At the r2SCAN+SOC level, the (1 0 0) facet of Ru2LaSi2N (space group I4/mmm) (10.2 Å film) shows a surface formation energy of 2.06 J/m2.